DFT results

Task: estimate the r2SCAN result for orthorhombic TaPt$_{2}$ in Cmcm.
Answer: transition temperature T$_{c}$ calculated with μ* set to 0.10 0.50 K and transition temperature T$_{c}$ calculated with μ* set to 0.16 0.00 K